DFT results

Crystal & Space group & Case & Functional & Remark & Result \\
\hline
CdPbSTe & Cm, No. 8 & - & DFT-r2SCAN & - & lowest Γ-point phonon frequency excluding acoustic modes (imaginary reported as negative) 25.06 cm⁻¹ \\
Zn$_{2}$AgRu & Fm-3m, No. 225 & - & DFT-PBEsol & - & B$_{0}$ 165 GPa \\
Pb2Mg2S3Se & Pmm2 & - & AM05 & - & enthalpy of formation -0.74 eV per atom \\
LaGeNO$_{2}$ & Imma, No. 74 & - & DFT-PBEsol & - & G$_{Hill}$ 97.31 GPa; VRH-averaged elastic modulus E 248.9 GPa; ν (Hill average) 0.279; isotropic aggregate V$_{P}$ 6.529 km/s; polycrystalline transverse sound velocity 3.615 km/s \\
ordered Ta$_{0.5}$Nb$_{0.5}$Au$_{4}$ & Cmmm, No. 65 & - & HISS & - & N(E) within ~0.4 eV of E$_{F}$ 0.346 states/eV per atom \\
Zn$_{2}$Hg$_{2}$CdSe$_{5}$ & R3m, No. 160 & - & r²SCAN+D3(BJ) & - & electron effective mass 0.05 m₀ \\
Pt$_{2}$VSe$_{4}$Te$_{2}$ & C2/m, No. 12 & - & rVV10 & - & lowest Γ-point phonon frequency excluding acoustic modes (imaginary reported as negative) -70.11 cm⁻¹ \\
cubic CsCdCl3 & Pm-3m & +4.5% biaxial strain in the (001) plane, other dimensions held & BLYP & without LO-TO splitting & ω$_{max}$(Γ) 181 cm⁻¹ \\
AlPd$_{2}$LaMg & I-4m2, No. 119 & - & PBEsol+DMFT & - & maximum PM-phase persistent d-shell moment 0.003 μB; maximum instantaneous local moment of a d shell 0.644 μB; quasiparticle mass renormalization 1.004 \\
GaIn$_{4}$As$_{4}$Sb & I-4m2, No. 119 & - & PET-OMAD-S (machine-learned potential) & - & C44 31.83 GPa; ν (Hill average) 0.301; theoretical Vickers hardness (H$_{v}$, empirical model) 3.629 GPa; isotropic aggregate V$_{P}$ 3.887 km/s; polycrystalline transverse sound velocity 2.076 km/s; θ$_{D}$ from elastic constants 226.5 K \\
PdNbTi$_{2}$ & Fm-3m, No. 225 & - & SevenNet-0 (machine-learned potential) & - & volume 16.5 Å3/atom \\
W$_{4}$ZrSc & F-43m, No. 216 & - & DFT-r2SCAN & - & lowest Γ-point phonon frequency excluding acoustic modes (imaginary reported as negative) 135.5 cm⁻¹ \\